Calculations on Sr5CaGe2H4 in Amm2 with r²SCANh yield a net moment of 0.00 μB/atom.